DFT results

Q: What does r2SCAN+rVV10 give for the (201) surface of CuC6O4N6H4 (space group C2/m)?
A: The surface energy is 0.27 J/m².